Calculated properties

compound, symmetry, system, theory, remark, result
rhombohedral In5Ga2P7, #160, -, PBE0, -, calculated VBM–CBM gap 2.08 eV
Cu2CdGeSSe3, Cm, -, DFT (PBEsol), without LO-TO splitting, highest Γ-point phonon frequency 333 cm-1
trigonal InAl2As2Bi, #156, at the lattice parameters of InAl2As2Sb, HSE06 hybrid DFT, -, calculated VBM–CBM gap 0.40 eV
monoclinic MgZn5SSe5, #6, -, r2SCAN+D4, -, hole eff. mass (directional harmonic avg.) 0.341 m_0
Ca2ZnAl3, R-3m, -, rev-vdW-DF2, -, electronic density of states near the Fermi level (within about 0.2 eV) 0.525 states/eV per atom
orthorhombic B5N3PAs, #44, -, PET-OMat-S (machine-learned potential), -, bulk elastic modulus 230 GPa
orthorhombic La4Cu2LiZnSi4, #44, -, DFT (PBEsol), -, bulk elastic modulus 78 GPa
AgBa2Br5, C2/c, -, M06-SX, -, calculated E_g^dir 3.982 eV
monoclinic KI2, #12, -, PET-OMAD-S (machine-learned potential), -, average volume per atom 51.5 Å^3/atom
orthorhombic Mo2Ru3Cu2Rh, #38, -, HSE06 hybrid DFT, -, electronic density of states near the Fermi level (within about 0.2 eV) 0.502 states/eV per atom
trigonal Mg2CdZn3Te6, #156, (0001)-plane biaxial strain: +1.6%, GW (G0W0@HSE06), -, calculated E_g^dir 2.482 eV
CaLu2SbN, P4/mmm, -, r2SCAN meta-GGA, -, ΔH_f -1.11 eV atom⁻¹
hexagonal BaCaOSe, #186, -, LC-ωPBE, -, calculated VBM–CBM gap 8.67 eV
hexagonal Ta4Pt3, #191, -, r2SCAN meta-GGA, -, mass per unit volume 18.55 g/cc; nearest-neighbor distance averaged over all atoms 2.643 angstrom; lattice parameter a 5.176 angstrom; unit cell dimension c 5.049 angstrom; mean Pt-site bond distance (CN = 12) 2.807 angstrom
orthorhombic Sc3IrGaAl2Ge2, #38, -, DFT (PBEsol), -, bulk elastic modulus 115 GPa
BiSbO4, Cm, -, r2SCAN meta-GGA, -, mass per unit volume 7.277 g/cc; nearest-neighbor distance averaged over all atoms 1.990 angstrom; lattice parameter a 11.71 angstrom; lattice parameter b 3.975 angstrom; unit cell dimension c 3.887 angstrom; β (conventional cell) 95.04 degrees
cubic K2LiAlH6, -, -, DFT (PBEsol), -, ⟨ε_∞⟩ 3.674; directionally averaged long-wavelength refractive index 1.917; signed birefringence (n_ε − n_ω) 0.000
trigonal HfV3S3Se5, #156, -, r2SCAN+D3(BJ), -, average volume per atom 20.5 Å^3/atom
tetragonal HgPbSe2, #115, (110)-plane biaxial strain: +2%, mBEEF, -, energy difference ΔE with respect to the unstrained lattice 1.988 meV atom⁻¹; direction-averaged in-plane stress σ_ip (positive for tension) 0.475 GPa
SnSi3, Cmcm, -3% biaxial strain in the (001) plane, GFN1-xTB (tight binding), -, average volume per atom 23.1 Å^3/atom
tetragonal LiZn2AlSe4, #82, -, r2SCAN meta-GGA, -, min. optical phonon freq. at Γ (imag. as negative) 76.94 cm-1; ⟨ε_∞⟩ 5.462; directionally averaged long-wavelength refractive index 2.337; signed birefringence (n_ε − n_ω) -0.006
tetragonal AgCd2AlTe4, #121, (001)-plane biaxial strain: +1.5%, DFT (PBEsol), -, average volume per atom 32.2 Å^3/atom
orthorhombic Ta2NbAsB2, #38, -, TM, -, electronic density of states near the Fermi level (within about 0.2 eV) 0.754 states/eV per atom
W2Ta3, C2/m, -, HISS, without LO-TO splitting, highest Γ-point phonon frequency 188 cm-1
Mg2YAg3, P4/mmm, -, DFT-LDA, -, electronic density of states near the Fermi level (within about 0.2 eV) 0.519 states/eV per atom
tetragonal Hf3ScTi4As4, #107, -, MACE-MPA-0 (machine-learned potential), -, average volume per atom 17.0 Å^3/atom
orthorhombic NbCuNi6, #65, -, r2SCAN+rVV10, -, ΔH_f -0.05 eV atom⁻¹
CaZr2Ru2, I4/mmm, -, PET-OMat-S (machine-learned potential), -, Hill shear modulus 28.76 GPa; polycrystalline Young's modulus (Hill) 78.59 GPa; stiffness matrix element C11 120.2 GPa; stiffness matrix element C12 91.44 GPa; stiffness matrix element C13 73.13 GPa; stiffness matrix element C33 167.2 GPa
tetragonal AuIn2SbTe2, #119, -, rVV10, -, bulk elastic modulus 40 GPa
orthorhombic scandium phosphate, #65, -, DFT (PBEsol), doubtful, ⟨ε_∞⟩ 4.474; directionally averaged long-wavelength refractive index 2.115
trigonal YAlP2, #156, -, r2SCAN meta-GGA, -, average electron effective mass 0.57 m_0
tetragonal AsSeO, #139, -, HSE06 hybrid DFT, -, min. optical phonon freq. at Γ (imag. as negative) -273.3 cm-1